First-principles data

a-InGaZnO$_4$ obtained at a quenching rate of 3 K ps⁻¹, O atom (bonded to 1 Ga and 2 Zn; 2.87 Å from the defect) at interstitial H (charge -1; as a hydroxyl; nearest metals Ga at 2.4 Å, In at 2.6 Å, Ga at 2.7 Å, Ga at 2.9 Å and Zn at 3.1 Å) by DFT (r2SCAN) (remark: not checked against measurements; a learned potential made the glass; metals trap two of the electrons, and in HSE06 such forms are almost never as stable as charge +1; without the cell's charged background, about 0.2 eV higher per unit of positive charge; with the core hole its sign may differ) → initial-state chemical shift of the O 1s binding energy from its mean in the defect-free film -0.29 eV, O 1s binding energy shift in the initial-state approximation, relative to the same atom without the defect -0.29 eV